Computed values

Crystal; Symmetry; System; Functional; Remark; Result
acidic Si–O hydrolysis (cluster: Si(CH3)2(OH)-OSiH3, model for: low-k SiCOH, etchant: aq. H3O⁺); -; 3 extra explicit H2O, [etchant] = 1 M, associative pathway; ωB97M-V/SMD//B3LYP-D4; "this method missed its lab check; the change with temperature is unreliable; probably too high, as the hydronium must stay beside the bond"; "largest free energy barrier at 80 °C measured from the reactants or any preceding minimum 111.5 kJ/mol; log10(k_Eyring/s⁻¹) per bond at 80 °C with 1 mol/L etchant -3.6; largest free energy barrier at 160 °C measured from the reactants or any preceding minimum 127.6 kJ/mol; log10(k_Eyring/s⁻¹) per bond at 160 °C with 1 mol/L etchant -2.4"
Co atom at the [1-100]-axis symmetric tilt grain boundary on the (11-23) plane of hcp Ru; -; one segregated atom for every 0.83 nm² of boundary; DFT-r2SCAN; "not checked against measurements; the host has moments that may be an artifact"; energy change on moving the solute from a substitutional site in bulk Ru to its most stable site on either fracture surface -0.93 eV
Si(100)-(2×1), with one H on each dimer atom; -; "etch step (*Ge)2(*SiH)SiF + HF(g) + H2O(g) → (*Ge)(*SiH)SiF2 + *GeH + H2O(g) (HF breaking the Si-Ge back bond, with H2O as the proton's relay; Ge in place of two of the site's Si neighbours), 1.18 nm² cell"; ωB97M-V//r2SCAN+rVV10; "r2SCAN+rVV10 missed its lab check on barriers; a higher saddle may lie on the way; the saddle covers only a later part of the step; the saddle covers only part of the step"; energy barrier of the back reaction from the adsorbed products 1.49 eV
amorphous In-Ga-Zn oxide (In:Ga:Zn = 1:1:4); -; "Zn atom (neighbours O at 1.92, 2.01 and 2.01 Å; H at 1.66 Å; nearest metal Zn at 2.57 Å; 1.66 Å from the defect) at interstitial H (charge -1; as H on metal; nearest metals Zn at 1.7 Å, Zn at 1.8 Å, Zn at 2.4 Å, Zn at 2.6 Å and Zn at 2.6 Å)"; LAK on r2SCAN geometries; "such values missed their lab check; a learned potential made the glass; usually not the lowest form at this charge"; "⁶⁷Zn quadrupolar coupling constant C_Q -20.0 MHz; electric field gradient asymmetry parameter 0.29"
Os; P63/mmc; r2SCAN structure; HSE06 + Boltzmann transport with a constant relaxation time; "the same calculation in r2SCAN missed its lab check on Hall coefficients for a constant mean free path; the mean Hall coefficient's sign depends on the scattering that is assumed"; "ordinary low-field Hall coefficient RH for B ∥ a at 295 K (negative for electrons) 0.189 ×10⁻¹⁰ m³/C; ordinary weak-field Hall coefficient at 295 K with the field along the c axis (negative for electron-like carriers) -0.316 ×10⁻¹⁰ m³/C; direction-averaged ordinary low-field Hall coefficient RH at 295 K (negative for electrons) 0.021 ×10⁻¹⁰ m³/C"
Si occupying one C site near the interface between (11-20)-oriented 4H-SiC and its SiO2 overlayer; -; at a depth of 3.7 Å in the 4H-SiC from interface 2, site bound to 4 Si; TASK; "one site in one model; includes a wider rearrangement of the stack; not converged with the cell's size; its depth differs with its charge; the same calculation in HSE06 missed its lab check"; "effective electron correlation energy, U_eff, of the defect in charge state +3 0.04 eV; effective electron correlation energy, U_eff, of the defect in charge state +2 1.17 eV; effective electron correlation energy, U_eff, of the defect in charge state +1 -0.88 eV"
SiO2/Si(001) structure after nitridation; -; "regular Si-Si bond with added F (charge +1; 1.2 Å into the Si from the interface; nearest its centre are F at 0.3 Å, Si at 1.8 Å and Si at 2.0 Å) in a stack"; PBEsol on HSE06 geometries; "atoms' shifts narrowly missed their lab check; one small model of the interface"; "initial-state Si 2p binding energy shift due to the defect, for a single atom 4.0 Å from the defect centre 0.27 eV; initial-state O 1s binding energy shift due to the defect, for a single atom 4.3 Å from the defect centre 0.45 eV; initial-state ΔBE(Si 2p) due to the defect (avg. of 2 atoms, 5.0 Å from defect center) 0.27 eV; initial-state Si 2p binding energy shift due to the defect, for a single atom 5.4 Å from the defect centre 0.97 eV"
wurtzite GaN with Ca on 33.3% of the cation sites and Ta on 16.7% of the cation sites; -; stress-free, one quasi-random Ga24Ca16Ta8N48 cell, uniform polarization reversal through the layered hexagonal structure; DFT-PBEsol; not checked against measurements; "ΔEsw (switching barrier) 92.0 meV per formula unit; energy difference between the reversed and initial states at fixed dopant positions -15.0 meV per formula unit; spontaneous polarization Ps (half the switched charge along c) 108.3 μC/cm2"
NiSi2; #225; unsupported (111) film with a thickness of 1.24 nm, made, 12 atomic planes, both sides ending in Si 0.78 Å above the adjacent Ni plane as cut, ordered Cl overlayer adsorbed on the upper side at 8 atoms nm⁻², current in the [1-21] direction at 300 K; RPBE on rescaled r2SCAN geometries; not checked against measurements; "ballistic conductance per unit width G/W 7.38 G₀/nm; area-specific ballistic conductance G_bal/A 0.452 ×10¹⁵ S/m²; bulk-normalized ballistic conductance per area 0.728; (σ/τ)/(σ/τ)_bulk at equal constant τ 0.631; ballistic conductance ratio G/G_clean (same crystallographic direction) 0.819"
protolytic cleavage of a ligand from MoCl4 by HN(CH3)2 yielding Mo(N(CH3)2)Cl3 and HCl in the gas phase; -; -; ωB97X-D3(BJ); -; "entropy of reaction at 298 K and 1 bar -6.0 J/(mol K); zero-point vibrational energy contribution to the heat of reaction -13.0 kJ/mol"
amorphous gallium-zinc oxide (1:5 Ga:Zn); -; "O atom (of a hydroxyl; neighbours Zn at 1.98 Å (which has 4 O), Zn at 2.04 Å (4 O); H at 0.968 Å; 0.97 Å from the defect) at an O vacancy holding two H (charge +2; as one H on metal and a hydroxyl; the missing O was bonded to 2 Ga and 1 Zn; nearest metals Ga at 1.4 Å, Zn at 1.9 Å, Ga at 2.3 Å, Zn at 3.6 Å and Zn at 3.6 Å)"; HSE06 on r2SCAN geometries; "such values missed their lab check; a learned potential made the glass; includes a lasting rearrangement of the glass"; "oxygen-17 quadrupolar coupling C_Q -6.20 MHz; electric field gradient asymmetry parameter 0.38"
gas-phase reaction Sn(OMe)4 + H2S → Sn(OMe)3(SH) + MeOH; -; -; ωB97M-V//PBE0-D3(BJ); not checked against measurements; "enthalpy of reaction at 298 K -39.9 kJ/mol; reaction Gibbs energy, ΔrG, at T = 298 K and p = 1 bar -47 kJ/mol; reaction Gibbs energy, ΔrG, at T = 500 K and p = 1 bar -53 kJ/mol; reaction Gibbs energy, ΔrG, at T = 700 K and p = 1 bar -59 kJ/mol"